Crystal, Symmetry, Method, Remark, Result, experiment
CaAlPO, Pmc21, DFT-HSE06, -, electronic permittivity 4.81; refractive index 2.19; birefringence 0.130; reflectance below the gap 0.139; electronic polarisability 10.2 Å³ per formula unit, -
Sr3CaPtO6, R-3c, DFT-HSE06, -, electronic permittivity 3.99; refractive index 2.00; birefringence 0.062; reflectance below the gap 0.111; electronic polarisability 18.7 Å³ per formula unit, -
Ba2ZnGe2O7, P-421m, DFT-HSE06, -, electronic permittivity 2.98; refractive index 1.73; birefringence 0.013; reflectance below the gap 0.071; electronic polarisability 18.5 Å³ per formula unit, "refractive index = 1.764 (at 589 nm, greatest principal value)"
Ag1 Al2 Au1 O4, P6̄m2, DFT-HSE06, -, electronic permittivity 5.91; refractive index 2.43; birefringence 0.346; reflectance below the gap 0.174; electronic polarisability 13.1 Å³ per formula unit, -
Ba1 Co1 O5 Y2, Pnma, r2SCAN+U and HSE06, has imaginary modes, electronic permittivity 4.19; refractive index 2.05; birefringence 0.032; reflectance below the gap 0.118; electronic polarisability 15.3 Å³ per formula unit; highest polar longitudinal frequency 606 cm-1, -
O6 Rh1 Sb1 Sn1, P4₂nm, DFT-HSE06, -, electronic permittivity 4.80; refractive index 2.19; birefringence 0.191; reflectance below the gap 0.139; electronic polarisability 13.8 Å³ per formula unit, -
Ba3ZnNb2O9, P-3m1, DFT-r2SCAN, -, electronic permittivity 4.72; ionic permittivity 47.4; refractive index 2.17; birefringence 0.025; reflectance below the gap 0.137; electronic polarisability 27.3 Å³ per formula unit, -
kukharenkoite-(Ce) (Ba₂Ce(CO₃)₃F), -, r2SCAN+U and HSE06, -, electronic permittivity 2.86; ionic permittivity 7.03; refractive index 1.69; birefringence 0.146; reflectance below the gap 0.066; electronic polarisability 19.7 Å³ per formula unit, "Ba2Ce(CO3)3F (zhonghuacerite): refractive index = 1.745 (at 589 nm, in the basal plane)"
Ge1 Mg2 N4 Si1, Pmn2₁, DFT-HSE06, -, electronic permittivity 4.27; refractive index 2.07; birefringence 0.092; reflectance below the gap 0.121; electronic polarisability 11.1 Å³ per formula unit, -
BaCrO4, P21/c, DFT-HSE06, -, electronic permittivity 3.22; refractive index 1.79; birefringence 0.078; reflectance below the gap 0.081; electronic polarisability 9.87 Å³ per formula unit, "BaCrO4 (hashemite, Pnma): refractive index = 1.96 (at 589 nm, orthorhombic)"
As2 F12 Mn1 O4 S2, Fdd2, r2SCAN+U and HSE06, -, electronic permittivity 2.07; ionic permittivity 2.34; refractive index 1.44; birefringence 0.035; reflectance below the gap 0.032; electronic polarisability 19.3 Å³ per formula unit, -
Bi1 Cr1 F1 O4, C2/m, DFT-HSE06, -, electronic permittivity 4.04; refractive index 2.01; birefringence 0.098; reflectance below the gap 0.113; electronic polarisability 13.5 Å³ per formula unit, -